HSEsol gives a sheet of ordered MnSe0.5Te0.5 (remark: doubtful: this k-mesh is coarse for a metal) a workfunction of 4.8 eV.